Crystal & Functional & Remark & Result \\
\hline
single Au atom adsorbed on the Pt(111) surface at a biaxial tensile strain of 3% & DFT-PBEsol & not checked against measurements & minimum activation energy for surface diffusion by hopping 0.265 eV \\
single Ta atom adsorbed on the Al(111) surface at a biaxial tensile strain of 3% & DFT-PBEsol & not checked against measurements & minimum activation energy for surface diffusion by hopping 0.460 eV; adatom–substrate atom exchange barrier 0.126 eV \\